DFT results

formula & space group & theory & result \\
\hline
VNi2Te3 & P21/m, #11 & r²SCAN+rVV10 & energy of exfoliation 23.1 meV/Å^2; exfoliation energy per atom 75 meV/atom; density of states D(EF) of the free-standing layer 0.34 per eV per atom; work function W of the 2D sheet 4.79 eV; layer thickness z_max − z_min from atomic coordinates 3.76 Å \\
In3SCl7 & P3m1, #156 & r²SCAN+rVV10 & energy of exfoliation 11.6 meV/Å^2; exfoliation energy per atom 50 meV/atom; ΔV_vac across the monolayer 0.04 eV; layer thickness z_max − z_min from atomic coordinates 2.98 Å; strain ε of the layer when freed from the bulk 0.0 % \\
InTeBr & P21/c, #14 & r²SCAN+rVV10 & energy of exfoliation 13.4 meV/Å^2; exfoliation energy per atom 71 meV/atom; single-layer ionisation potential 6.67 eV; electron affinity of an isolated layer 4.10 eV \\
MnNiS4 & C2/m, #12 & r²SCAN+rVV10 & energy of exfoliation 19.9 meV/Å^2; exfoliation energy per atom 64 meV/atom; single-layer ionisation potential 5.93 eV; electron affinity of an isolated layer 5.69 eV \\